Calculated properties

1. Ni2H (space group P-3m1, No. 164), (10-11)-oriented surface, d_slab = 9.6 Å: MVS mean density of states in a window of roughly ±0.2 eV centred on E_F 1.348 states/eV per atom, DOS spin polarization near E_F -77.50 %, maximum local spin moment 0.770 Bohr magnetons
2. Cu2MnGeS4 (space group Pmn2_1, No. 31), neutral germanium-on-manganese antisite (GeMn), 32-atom supercell: HSE06 theoretical largest energy gap near the Fermi level 1.748 eV, theoretical highest occupied to lowest unoccupied eigenvalue gap 1.748 eV, total spin moment m_s of the cell 15 Bohr magnetons, maximum local spin moment 4.423 Bohr magnetons; vs measured: undoped Cu2MnGeS4 (Pmn21): band gap 2.21 eV
3. MgNbOsGa (space group F-43m, No. 216), neutral osmium-site vacancy (VOs), 32-atom supercell: HSE06 theoretical largest energy gap near the Fermi level 0.390 eV, theoretical highest occupied to lowest unoccupied eigenvalue gap 0.000 eV
4. Ti6SnSb2, (10-10)-cut slab, around 12 Å in thickness, indices relative to the ordered structure's axes, outermost Ti exchanged for Zr: PBEsol DOS spin polarization near E_F -12.47 %, maximum local spin moment 0.564 Bohr magnetons